Computed values

With PBE+D3(BJ), we obtain for a chlorine-on-selenium substitution (next to 3 Ta) in SnTaS2Se2 [P3m1] (doped with 12.5% chlorine) (remark: doubtful) a density of states within about 0.4 eV of the Fermi level of 0.307 states/eV per atom.

Calculations on a neutral Zr-on-Hf antisite (site 3 of 4) in MgHf2Zr [Pmm2] (24-atom cell, from the pure elements) with DFT (PBEsol) yield a formation energy of 0.0 eV.